First-principles data

substitutional F at the O site in a-InGaZnO with In:Ga:Zn = 2:1:1, O site whose first shell was In at 2.10, 2.17, 2.19 and 2.38 Å, electron chemical potential at the CBM, atomic chemical potentials set by ½F2 and ½O2 by HISS (remark: a learned potential made the glass; not checked against measurements; one site in one model) → formation energy (charge +1) -0.26 eV
SiBr4(ads) → SiBr3(ads) + Br(ads) on HfSi(210) (Si termination, b < c < a setting) by RPBE//rev-vdW-DF2 (remark: not checked against measurements) → reaction energy (each species adsorbed separately) -2.12 eV